amorphous HfO₂ film on amorphous InGa₃Zn₂O₈, O atom (bonded to 3 Ga at 1.93 to 2.04 Å; 3.7 Å from the defect's centre; 4.0 Å into the amorphous InGa3Zn2O8 from the other interface) at an O vacancy with added 2 H (charge +4; 6.2 Å into the amorphous InGa3Zn2O8 from the interface) in a stack | r²SCAN ΔSCF on HSE06 geometries (remark: atoms' shifts narrowly missed their lab check; one small model of the interface; includes a wider rearrangement of the stack; atoms move off their sites; the passivant doesn't stay bonded at the defect) | O 1s core-level shift (CLS) referenced to the same atom in the defect-free cell 0.95 eV
HfO₂-on-SiO₂ dielectric stack on the (001) surface of silicon, O atom (bonded to 2 Si at 1.60 to 1.61 Å with an angle of 135°; 4.0 Å from the defect's centre; 2.3 Å into the amorphous SiO2 from the SiO2/HfO2 interface nearest the channel's lower face) at an O vacancy (charge 0; 2.5 Å into the amorphous SiO2 from the Si/SiO2 interface at the channel's lower face) in a stack | HSE06 ΔSCF (remark: atoms' shifts narrowly missed their lab check; one small model of the interface; atoms move off their sites) | O 1s core-level shift relative to the mean binding energy inside the defect-free amorphous SiO₂ on the channel's upper face 0.17 eV
bare, unpassivated (1̄11) surface of the monoclinic polymorph of HfO₂, O atom (bonded to H and O; donating an H bond to O) of intact adsorbed H2O2, coverage 0.76 per nm² | HSE06 ΔSCF on r²SCAN+rVV10 geometries (remark: not checked against measurements; at best metastable, as a reacted form is lower; less sure, as electrons probably drifted into a level that the hole pulls down) | O 1s core-level shift with respect to O bound to H and another O in gaseous H₂O₂ -2.60 eV
hexagonal La2O3 (P-3m1), N on O's site next to Zr on La's site, charge 0, on the O site with 4 La at 2.37 to 2.45 Å, atom: O with 1 Zr at 2.05 Å and 3 La at 2.46 to 2.61 Å, 2.0 Å from the defect | PBEsol ΔSCF on r²SCAN geometries (remark: such values missed their lab check) | ΔEB(O 1s) relative to the same site in the perfect lattice 0.40 eV | O 1s BE shift referenced to the mean over O sites in the pristine host 0.53 eV
monoclinic HfO2(010) between W(110) electrodes with 5.6 more O per nm², O atom (bonded to 2 Hf at 1.95 to 1.99 Å and 1 W at 2.15 Å; 2.0 Å from the defect's centre; 2.2 Å into the monoclinic HfO2(010) from the electrode's outer plane) at an O vacancy (3.9 Å into the monoclinic HfO2(010) from the electrode's outer plane) in a stack | r²SCAN ΔSCF (remark: atoms' shifts narrowly missed their lab check; one small model of the interface; includes a wider rearrangement of the stack; the shift's zero is unsure by a few tenths of an eV) | O 1s binding energy shift referenced to the average in defect-free monoclinic HfO₂(010) at 3–5.5 Å from the metal -0.27 eV
non-crystalline SiO₂ carrying 4.1 OH per nm² of surface, O atom (in a molecule with no bond to the surface; bonded to C and Si; accepting an H bond from O; one of 2 alike) of intact adsorbed Si(nPr)(OMe)3, coverage 0.69 per nm² | r²SCAN ΔSCF on r²SCAN+rVV10 geometries (remark: not checked against measurements; one small patch, and a learned potential made the glass; the surface is metastable, as it has a lower form) | core-level O 1s binding-energy shift (relative to O bonded to C and Si in gaseous Si(nPr)(OMe)3) 0.32 eV
interface model of monoclinic HfO₂(001) on a-SiO₂, O atom (bonded to 1 H at 0.98 Å, 1 Si at 1.68 Å and 1 Hf at 2.33 Å; bonded to the added H; 1.5 Å into the amorphous SiO2 from the interface) at an O vacancy with added 2 H (charge +4; 0.1 Å into the amorphous SiO2 from the interface) in a stack | HSE06 ΔSCF (remark: atoms' shifts narrowly missed their lab check; one small model of the interface; the passivant doesn't stay bonded at the defect; includes this model's interface dipole) | O 1s core-level shift relative to the mean binding energy inside the defect-free monoclinic HfO₂ 4.17 eV
ordered Hf₀.₅Zr₀.₅O₂ (Pc, monoclinic), v_Zr–Ta_Hf pair, polar orthorhombic phase, Hf and Zr in alternate (001) planes, charge -1, atom: O with 1 O at 1.49 Å and 1 Hf at 2.12 Å, 1.7 Å from the defect | HSE06 ΔSCF on r²SCAN geometries (remark: such values missed their lab check) | ΔEB(O 1s) relative to the same site in the perfect lattice 1.39 eV | O 1s BE shift referenced to the mean over O sites in the pristine host 1.16 eV
Si₀.₇₅Ge₀.₂₅(110) strained to Si, with nitrided SiO₂ on top, O atom (bonded to 2 Si at 1.60 to 1.66 Å with an angle of 157°; 3.1 Å from the defect's centre; 0.7 Å into the amorphous SiO2 from the interface) at a Si dangling bond (backed by two Si and one Ge) (charge -1; 0.3 Å into the Si0.75Ge0.25 from the interface) in a stack | HSE06 ΔSCF (remark: atoms' shifts narrowly missed their lab check; one small model of the interface) | O 1s binding energy shift relative to the average inside the defect-free amorphous SiO₂ -1.49 eV
amorphous Al₂O₃ film on amorphous InGaZn₄O₇, O atom (bonded to 3 Al at 1.74 to 1.91 Å and 1 Zn at 2.05 Å; 2.4 Å from the defect's centre; 2.1 Å into the amorphous Al2O3 from the interface) at an O vacancy (charge 0; 0.1 Å into the amorphous Al2O3 from the interface) in a stack | PBEsol ΔSCF on HSE06 geometries (remark: atoms' shifts narrowly missed their lab check; one small model of the interface; includes a wider rearrangement of the stack) | O 1s core-level shift (CLS) referenced to the same atom in the defect-free cell -0.42 eV | initial-state part of the defect-induced O 1s BE shift (same atom, with vs. without the defect) -0.28 eV | final-state relaxation contribution to the O 1s BE shift vs. the same atom with no defect -0.14 eV
amorphous In-Ga-Zn oxide (In:Ga:Zn = 2:1:1), O atom (of those within 4 Å) whose 1s level changes most at an O vacancy (charge 0) | LAK ΔSCF on r²SCAN geometries (remark: not checked against measurements; a learned potential made the glass; some sites may ionize in a larger cell; some sites include a lasting rearrangement of the glass) | avg. ΔBE(O 1s) (3 sites bonded to 3 In, vs. mean O BE of the defect-free film) -0.30 eV | O 1s XPS binding energy shift from the oxygen average of the defect-free film, mean of the 3 sites coordinated to 3 In and 1 Zn -0.12 eV | avg. ΔBE(O 1s) (3 sites bonded to 4 In, vs. mean O BE of the defect-free film) 0.05 eV | mean O 1s binding energy of the 3 sites bound to 1 In, 1 Ga and 2 Zn minus that of all O atoms in the defect-free film 0.11 eV
bare In0.5Ga0.5As(110), O atom (bonded to O, and to As of the surface) of intact adsorbed O3, coverage 0.69 per nm² | r²SCAN ΔSCF on r²SCAN+rVV10 geometries (remark: not checked against measurements; the alloy is an ordered stand-in; at best metastable, as a reacted form is lower; less sure, as electrons probably drifted into a level that the hole pulls down) | O 1s core-level shift with respect to O bound to another O in gaseous O₃ -5.11 eV | final-state relaxation contribution to the O 1s chemical shift referenced to O bonded to O in the free O₃ molecule -3.86 eV